Crystal & Space group & Method & E_form [eV atom⁻¹] \\
\hline
As2Be2CsRb & Cm & r²SCAN+rVV10 & -0.57 \\